Simulation summary

| crystal | symmetry | theory | compression modulus [GPa] |
|---|---|---|---|
| VZn2Ga | P4/mmm | PET-OMat-S (machine-learned potential) | 113 |
| ordered Ba0.5Ca0.5ZnAg | P-3m1, No. 164 | PET-OMAD-S (machine-learned potential) | 41 |
| Sc3ZnN | Pm-3m, No. 221 | PET-OMAD-S (machine-learned potential) | 113 |
| ordered BaZn0.5Cd0.5 | P4/mmm, No. 123 | DFT (PBEsol) | 24 |
| YGe2TaO8 | I-4m2, No. 119 | PET-OMat-S (machine-learned potential) | 183 |
| AlInSbBi | Pmm2, No. 25 | vdW-DF2 | 30 |
| InAl2As2P | Pm, No. 6 | DFT (PBEsol) | 71 |
| NiAlGa | Amm2, No. 38 | PET-OMat-S (machine-learned potential) | 105 |